DFT results

PbLa2Te4 in I-42d, (110) surface | r2SCAN+rVV10 | surface energy 0.59 J/m2